DFT results

MVS predicts that tetragonal CsGeO in I4/mmm has a near-Fermi-level density of states (DOS, window half-width ≈ 0.2 eV) of 0.225 states/eV per atom. MACE-MPA-0 (machine-learned potential) predicts that Ni5Au2Sb in I4/mmm (remark: without LO-TO splitting) has a highest-frequency Γ mode without LO–TO splitting of 198 1/cm. DFT-PBEsol predicts that Sc6Ru4FeCo in P4/mmm (+1% uniaxial strain along [100]) has a lattice parameter c of 18.80 Å, a ρ<sub>calc</sub> of 6.979 g/cm³, an average distance from each atom to its closest neighbor of 2.717 Å, a shortest Ru nearest-neighbour distance of 2.705 Å, a maximum distance from Ru to its first-shell neighbors of 3.220 Å and a ⟨ε<sub>⊥</sub>⟩ of -0.265 %. DFT (r2SCAN) predicts that orthorhombic Sr<sub>2</sub>Ca<sub>2</sub>SiGe in Imma has a calculated lowest direct bandgap of 0.804 eV.